First-principles data

PBEsol predicts that MgTiCl6 (P3) has a cell volume per atom of 23 Å^3/atom.